First-principles data

Q: What does r²SCAN+rVV10 give for Sr19In9N9 (space group C2/m)?
A: The cell volume per atom is 26.7 Å3/atom.

Q: What does DFT-r2SCAN give for TaCo<sub>47</sub>Ga<sub>16</sub> (space group Fmm2)?
A: The heat of formation is -0.09 eV/atom.

Q: What does DFT-r2SCAN give for the (10-12) surface plane of MgIr<sub>2</sub> (space group P6<sub>3</sub>/mmc)?
A: The electron work function is 4.53 eV.

Q: What does DFT-r2SCAN give for Cu<sub>2</sub>CdSnTe<sub>2</sub>Se<sub>2</sub> (space group Fmm2)?
A: The cell volume per atom is 27.3 Å3/atom.

Q: What does DFT-r2SCAN give for the (101) surface of YPtZn (space group Pnma)?
A: The γ<sub>surf</sub> is 1.28 J m⁻².

Task: estimate the r²SCAN+rVV10 result for Ce<sub>2</sub>CoSb<sub>4</sub> (space group P-4m2).
Answer: volumetric mass density 7.48 g/cm3, ΔE vs. competing phases 40 meV/atom, cohesive energy per atom 4.35 eV/atom and density of states at the Fermi level 0.76 per eV per atom

Task: estimate the DFT-PBEsol result for NbFeBe (space group Imma).
Answer: theoretical energy band gap 0.00 eV

Q: What does the study of doping limits (r²SCAN, against HSE06's band edges) give for CaV<sub>2</sub>O<sub>6</sub> (calcium metavanadate) (space group C2/m)?
A: The E<sub>C</sub> − E<sub>F</sub> at the n-type doping limit is 0.45 eV and the E<sub>F</sub> − E<sub>V</sub> at the p-type doping limit is 1.96 eV.

Task: estimate the band alignment (HSE06, as a correction to r²SCAN) result for the (20-1) surface of La2CrO6 (space group C2/c).
Answer: CBO with respect to cubic SiC (HSE06) 0.50 eV, valence-band discontinuity ΔE<sub>v</sub> seen by holes from cubic SiC (HSE06 hybrid functional) 0.81 eV and lower of the HSE06 electron and hole injection barriers from cubic SiC at the lowest-energy surface 0.50 eV

Q: What does the study of a defect (r²SCAN, against HSE06's band edges, with one trapped carrier's self-interaction removed) give for Li on Be's site in CuBe2GaS4 (space group I-42m)?
A: The defect formation energy at mid-gap under the most favorable growth conditions is -0.41 eV.

Task: estimate the DFT-r2SCAN result for MnZnGe (space group P4/nmm).
Answer: theoretical energy band gap 0.00 eV

Q: What does an optimally tuned hybrid with spin-orbit coupling give for Cd<sub>3</sub>Se<sub>2</sub>S (space group Cc)?
A: The theoretical energy band gap is 2.06 eV.

Task: estimate the DFT-PBEsol result for AgGa7Al8Sb16 (space group P1).
Answer: magnetization M 0.00 Bohr magnetons per atom

Task: estimate the B3LYP result for α-gallium(III) oxide.
Answer: theoretical min. direct gap 4.85 eV, theoretical electronic band gap E<sub>g</sub> with SOC included 4.62 eV, volumetric mass density 6.30 g/cm3 and ΔE vs. competing phases 61 meV/atom
Measurements on it find a smallest direct gap of 5.3 eV (α (corundum)), a band gap of 5.1 eV (α, corundum) and a density of 6.4 g/cm³ (α).

Task: estimate the DFT-r2SCAN result for Lu<sub>3</sub>Zr<sub>4</sub>N<sub>8</sub> (space group C2/m).
Answer: magnetization M 0.00 Bohr magnetons per atom

Task: estimate the r²SCAN+rVV10 result for the (1 0 3) surface plane of TaMo<sub>2</sub> (space group I4/mmm).
Answer: γ<sub>surf</sub> 3.37 J m⁻²